formula & case & method & remark & calculated mean energy of the majority-spin Pb s level in the gap above the valence band edge [eV] & calculated E_min − E_VBM of the majority-spin Pb s in-gap band [eV] & calculated majority-spin Pb s gap-level top, E − E_VBM [eV] & percent occupancy of the majority-spin Pb s level in the forbidden gap [%] & Pb character of the majority-spin Pb s level in the band gap [%] \\
\hline
crystalline InGaZnO4 (R3m) at a substitutional Pb doping level of 1.4×10²¹/cm³ (Ga-site fraction 11.1%) & Ga and Zn ordered into separate layers, periodic impurities in the neutral charge state, lattice vectors from r2SCAN before doping, SOC off & TASK on r2SCAN geometries & not checked against measurements & 1.53 & 1.22 & 1.60 & 100 & 35 \\